First-principles data

B2 Ca1 Ni3 (P6/mmm) | DFT-r2SCAN | unscreened intraband plasma energy: 4.37 eV | minimum Drude plasma frequency over polarization directions: 2.80 eV | energy of the lowest plasmon mode: 12.04 eV | quasi-static Q_LSPR (−ε_1/ε_2) at 633 nm: 0.38 | total solar absorptance of an opaque surface: 41 % | luminous transmittance T_lum for a 10 nm thin film: 30 %
Mn3 Rh1 V4 (P4/mmm) | DFT-r2SCAN | ε_2 at 0.5 eV excluding the intraband (Drude) term: 73 | ε_2 at 0.75 eV excluding the intraband (Drude) term: 58 | ε_2 at 1 eV excluding the intraband (Drude) term: 31 | ε_2 at 1.25 eV excluding the intraband (Drude) term: 24 | ε_2 at 1.5 eV excluding the intraband (Drude) term: 27 | ε_2 at 2 eV excluding the intraband (Drude) term: 20